First-principles data

- rhombohedral Co₃MnO₆ (R3): PBE volume 8.9 Å³ per atom
- tetragonal Hf₂Fe₂SbTe (P4̄m2): PBE density 10.56 g/cm³, energy above competing phases 81 meV/atom, cohesive energy 5.02 eV/atom, states at Fermi level 1.08 per eV per atom
- monoclinic FeNbCl₆ (C2): r²SCAN+U+rVV10 formation energy -1.37 eV per atom
- orthorhombic La₂O₃Te (Immm): HSE06 calculated band gap 0.60 eV
- monoclinic ErZnF₅ (C2/c): r2SCAN volume 14.2 Å³ per atom
- TiNb3S6 (P6322): r2SCAN net magnetic moment 0.00 μB per atom
- Mn5Au3Ga (Amm2): r2SCAN net magnetic moment 0.00 μB per atom
- orthorhombic TiMoOBr₇ (Fmm2): PBE volume 50.5 Å³ per atom
- hexagonal CeIrGa (P6̄2m): r2SCAN formation energy -0.90 eV per atom
- ReRu2Rh2Ir3 (Cmmm): PBE density 17.10 g/cm³, energy above competing phases 32 meV/atom, cohesive energy 6.90 eV/atom, states at Fermi level 1.00 per eV per atom
- rhombohedral Mn₅AsTe₄ (R3̄m): r2SCAN largest atomic moment 4.32 μB, magnetisation 0.21 T, size of the spin polarisation at Fermi level 81 %, lead of parallel spins over the best other order -91 meV per magnetic atom
- Rb2BeMnO4 (C2): PBE net magnetic moment 0.38 μB per atom
- trigonal NaCu₄S₄ (P3̄m1): r2SCAN density 4.46 g/cm³, cohesive energy 3.64 eV/atom, states at Fermi level 0.24 per eV per atom
- rhombohedral RhMoF₆ (R3̄): r²SCAN+U density 5.09 g/cm³, energy above competing phases 8 meV/atom
- tetragonal Ra₂BiTaO₆ (I4/mmm): HSE06 calculated least direct gap 4.04 eV, density 9.57 g/cm³, energy above competing phases 10 meV/atom
- tetragonal RbKMgF₄ (I4mm): PBEsol share of the other modes' expansion at 300 K that stiffening modes cancel, by PBEsol 0.0 %